A 2D sheet of ordered CrI0.5Br2.5 was studied in PBE (remark: doubtful), where its electron affinity equals 4.55 eV.